First-principles data

Y6Au5Sn [Cmmm], neutral point defect Y_{i}, 36-atom cell by HSE06 hybrid DFT -> density of states within about 0.4 eV of the Fermi level 0.508 states/eV per atom
Mg2CoAl3 [P63/mmc], neutral point defect Mg_{Co}, 36-atom cell by r2SCAN meta-GGA -> density of states within about 0.4 eV of the Fermi level 0.392 states/eV per atom
Co3Cu4Al [P3m1], point defect Pt_{Co} (site 2 of 3), 16.7% Pt by WC -> density of states within about 0.4 eV of the Fermi level 0.712 states/eV per atom, spin polarisation near the Fermi level -50.03 %, net spin moment of the cell 8.338 μB, largest spin moment on one atom 1.706 μB
CoRuNiGa3 [I4/mmm] by r2SCAN meta-GGA -> density of states within about 0.4 eV of the Fermi level 0.315 states/eV per atom